Crystal, Case, Theory, Remark, Length of the shortest adsorbate-to-surface O-Hf bond [Å], Length of the shortest adsorbate-to-surface C-O bond [Å], Smallest H-acceptor separation among surface-donated O-H···O hydrogen bonds [Å], Largest Mo-C bond length change upon adsorption [Å], Largest C-O bond length change upon adsorption [Å]
"adsorbed Mo(CO)6 on the hydroxylated (-111) surface of monoclinic HfO2, with 2.3 terminal and 2.3 bridging OH groups per nm²", "molecular adsorption, coverage 0.76 nm⁻²", r2SCAN+rVV10, a bond of the surface opens, 2.22, 1.32, 2.09, 0.159, 0.138